DFT results

1. α-CaF<sub>2</sub>, lanthanum–oxygen defect pair (LaCa–OF): HSE06 pair binding energy (positive means attraction) for (La<sub>Ca</sub>–O<sub>F</sub>)<sup>+</sup> from La<sub>Ca</sub><sup>+</sup> + O<sub>F</sub><sup>0</sup> 0.04 eV, pair binding energy (positive means attraction) for (La<sub>Ca</sub>–O<sub>F</sub>)<sup>0</sup> from La<sub>Ca</sub><sup>+</sup> + O<sub>F</sub><sup>-</sup> 1.22 eV
2. VAl<sub>10</sub> (Fd-3m, #227), neutral vacancy on the vanadium sublattice (v<sub>V</sub>), V-rich conditions: r²SCAN formation energy E<sub>f</sub> 2.78 eV
3. kyanite (Al<sub>2</sub>SiO<sub>5</sub>), (010) slab, Al<sub>2</sub>O<sub>4</sub> termination above AlSi<sub>2</sub>O<sub>4</sub>: r²SCAN γ<sub>surf</sub> 1.27 J/m²
4. (010)-oriented PdScF<sub>6</sub> surface (P-1, #2), F termination above 2 F, from the bulk band edges: HSE06 ionization potential 9.98 eV
5. (21-30)-oriented NdAuSn surface (P6<sub>3</sub>/mmc, #194), Au (out of AuSn) termination above Sn (out of AuSn) and 2 Nd: r²SCAN half the trace of the surface stress tensor (tensile positive) 0.3 N/m
6. (0001)-oriented Y<sub>6</sub>RuO<sub>12</sub> surface (R-3, #148), 3 O termination above 3 O and 3 Y: r²SCAN local magnetic moment of the topmost Ru atoms 0.57 Bohr magnetons
7. (10-11)-oriented Au<sub>2</sub>Ga<sub>2</sub>Sn surface (P6<sub>3</sub>/mmc, #194), Ga termination above GaSn: r²SCAN half the trace of the surface stress tensor (tensile positive) 0.3 N/m
8. (10-12)-oriented CaBe<sub>2</sub>As<sub>2</sub> surface (P-3m1, #164), As termination above Be, from the bulk band edges: r²SCAN ionization potential 4.35 eV
9. (001)-oriented Sm<sub>2</sub>BiO<sub>2</sub> surface (I4/mmm, #139), a half-occupied layer of Bi termination above Sm: r²SCAN γ<sub>surf</sub> 1.03 J/m²
10. (10-10)-oriented RbYTe<sub>2</sub> surface (P6<sub>3</sub>/mmc, #194), Rb (out of RbTe<sub>2</sub>) termination above 2 Te (out of RbTe<sub>2</sub>) and 2 Y, from the bulk band edges: r2SCAN+rVV10 ionization potential 4.23 eV
11. kawazulite (Bi<sub>2</sub>Te<sub>2</sub>Se), vacancy on the selenium sublattice (VSe), growth conditions most conducive to defect formation: r2SCAN+rVV10 with HSE06 band edges (remark: further charges may be stable) defect formation enthalpy with the Fermi energy at midgap 1.04 eV
12. LiBa<sub>2</sub>ReN<sub>4</sub> (P2<sub>1</sub>/m, #11), vacancy on the lithium sublattice (VLi): r2SCAN with HSE06 band edges (remark: further charges may be stable) trap level E<sub>t</sub> − E<sub>v</sub> (-/0) 0.69 eV, trap depth E<sub>c</sub> − E<sub>t</sub> (-/0) 2.13 eV